First-principles data

Q: What does ωB97M-V//ωB97X-D3(BJ) give for gaseous YOCl (name: chlorooxoyttrium)?
A: The Y 5s share of the extra electron's orbital in the relaxed anion is 62 %, the Y 4d share of the extra electron's orbital in the relaxed anion is 8 %, the share of the extra electron's orbital in the relaxed anion that lies outside the free atoms' occupied shells is 26 % and the root-mean-square radius of the extra electron's orbital in the relaxed anion is 2.6 Å.

Task: estimate the ωB97M-V//ωB97X-D3(BJ) result for gaseous Y(NH2)2 (name: diamidoyttrium).
Answer: Y 5s share of the extra electron's orbital in the relaxed anion 68 %, Y 4d share of the extra electron's orbital in the relaxed anion 9 %, share of the extra electron's orbital in the relaxed anion that lies outside the free atoms' occupied shells 19 % and root-mean-square radius of the extra electron's orbital in the relaxed anion 2.9 Å

Task: estimate the ωB97M-V//ωB97X-D3(BJ) result for gaseous Y(EtCp)2 (name: bis(ethylcyclopentadienyl)yttrium) (remark: spin-contaminated).
Answer: Y 5s share of the extra electron's orbital in the relaxed anion 48 %, Y 4d share of the extra electron's orbital in the relaxed anion 22 %, C 2p share of the extra electron's orbital in the relaxed anion 4 %, share of the extra electron's orbital in the relaxed anion that lies outside the free atoms' occupied shells 25 % and root-mean-square radius of the extra electron's orbital in the relaxed anion 3.1 Å

Q: What does ωB97M-V//ωB97X-D3(BJ) give for gaseous YCl2(NHMe) (name: dichloro(methylamido)yttrium)?
A: The Y 5s share of the extra electron's orbital in the relaxed anion is 45 %, the Y 4d share of the extra electron's orbital in the relaxed anion is 26 %, the share of the extra electron's orbital in the relaxed anion that lies outside the free atoms' occupied shells is 25 % and the root-mean-square radius of the extra electron's orbital in the relaxed anion is 2.4 Å.

Task: estimate the ωB97M-V//ωB97X-D3(BJ) result for gaseous YFCl2 (name: dichlorofluoroyttrium).
Answer: Y 5s share of the extra electron's orbital in the relaxed anion 47 %, Y 4d share of the extra electron's orbital in the relaxed anion 28 %, share of the extra electron's orbital in the relaxed anion that lies outside the free atoms' occupied shells 23 % and root-mean-square radius of the extra electron's orbital in the relaxed anion 2.2 Å